DFT results

compound; space group; case; functional; result
RbCs₂AsF₆; Fm3̄m, cubic; -; HSE; volume per atom 21 Å^3/atom
WNb₄Si₃; I4/mcm, tetragonal; -; MACE-MPA-0 (machine-learned potential); volume per atom 16 Å^3/atom
Al5As4Sb; Cm; Si substituting for As (site 2 of 4), 1 in 20; r²SCAN; "cell parameter a 13.59 Å; cell parameter along the b axis 4.059 Å; unit cell dimension c 10.02 Å; ⟨d_NN⟩ (dopant site, 4-fold coordination) 2.424 Å; per-atom volume change ΔV/V_0 0.064 %"
(010)-oriented CuPtLa₂Ge₄ surface; Amm2, orthorhombic; 10.9 Å film; HSE; theoretical electronic band gap 0.0 eV